[PET-OMat-S (machine-learned potential)] HfZnF₆ (Fm-3m, cubic), -2.4% (110) biaxial strain: mean atomic volume = 16.3 Å³ per atom
[PBEsol] Pd₂BaCSe (P4mm, tetragonal), +2% (100) biaxial strain: density of states N(E) averaged over approximately EF ± 0.2 eV = 0.371 states/eV per atom, energy relative to the unstrained structure = 4.265 meV per atom, mean biaxial stress (tension positive) = 1.991 GPa
[r²SCAN] SnHfO₄ (I4₁/a, tetragonal) (remark: doubtful): directionally averaged hole effective mass (harmonic mean) = 1.446 m₀
[r2SCAN+rVV10] Ti₂MgS₂Se₂ (C2/m, monoclinic): Fermi-level density of states = 0.612 states/eV per atom